First-principles data

Task: estimate the r²SCAN+rVV10 result for rhombohedral Al5BiP4 in No. 166.
Answer: calculated VBM–CBM gap 0.0 eV

Task: estimate the r²SCAN+U result for orthorhombic Li3Mo2NiO8ScV in No. 21.
Answer: maximum local magnetic moment 2.14 μ_B, saturation magnetic polarisation Js 0.00 T and FM stabilisation energy against the most favourable competing order -156.5 meV per magnetic atom

Q: What does r²SCANh give for PdTiO4 in I41md?
A: The net spin moment is 0.0 μB per atom.

Task: estimate the r2SCAN meta-GGA result for rhombohedral F6KP in No. 148.
Answer: ΔEf -3.0 eV per atom
As measured, F6KP (phase not stated) has a formation enthalpy of -2350.6 kJ/mol.

Task: estimate the r2SCAN meta-GGA result for monoclinic Hf2O5Zn in No. 14.
Answer: mean atomic volume 12 A^3/atom

Q: What does HSE06+D3 give for orthorhombic BiS3Sb in No. 62?
A: The net spin moment is 0.0 μB per atom.

Q: What does r2SCAN meta-GGA give for tetragonal Mn3N3Ti in No. 123?
A: The net spin moment is 0.6 μB per atom.

Q: What does r2SCAN meta-GGA give for tetragonal Co3SiY in No. 129?
A: The mean atomic volume is 15 A^3/atom.